tetragonal ScInAl₂N₄ in P4̄m2, No. 115, (001) plane strained biaxially by +2.4% by vdW-DF-cx => energy relative to the unstrained structure 6.482 meV/atom, average in-plane stress (tensile positive) 3.241 GPa
rhombohedral ordered Ge₀.₇₅Sn₀.₂₅ in R3m, No. 160 by r2SCAN (remark: without LO-TO splitting) => highest optical phonon frequency at Γ 272 cm-1
monoclinic Lu₂Sn₂O₇ in C2/m, No. 12 by PBEsol => E_form -2.47 eV per atom
trigonal SnSi₁₁ in P3m1, No. 156 by TPSS => calculated bandgap energy 0.00 eV
tetragonal Y₃LiCu₂ in P4/mmm, No. 123, using the Y₃PdCu₂ cell parameters by HSE06 => near-Fermi-level density of states (DOS, window half-width ≈ 0.2 eV) 0.489 states/eV per atom
trigonal ScLiSe₂ in P3̄m1, No. 164 by PBEsol => atomic volume 19.9 Å^3/atom
tetragonal Fe₃N₂ in I4/mmm, No. 139 by WC (remark: not the ground state) => calculated bandgap energy 0.00 eV
hexagonal FrScTe₂ in P6₃/mmc, No. 194 by r2SCAN+D3(BJ) => lowest optical phonon frequency at Γ (imaginary shown as negative) 31.67 cm-1, direction-averaged optical dielectric constant 7.233, zero-frequency electronic refractive index (directional average) 2.689
tetragonal BaMgZrSe₄ in P4/nbm, No. 125 by r2SCAN => electron effective mass 0.88 m_0
orthorhombic CsCa₂TaO₅ in Immm, No. 71, using the RbCa₂TaO₅ cell parameters by r2SCAN+D3(BJ)-ATM => lowest optical phonon frequency at Γ (imaginary shown as negative) 91.23 cm-1, direction-averaged optical dielectric constant 3.953, zero-frequency electronic refractive index (directional average) 1.988
ZnHfO3 in Pnma by HSE06 => calculated smallest direct gap 4.719 eV
rhombohedral Ta₂V₃Al in R3̄m, No. 166 by r2SCAN+D3(BJ) => atomic volume 14.8 Å^3/atom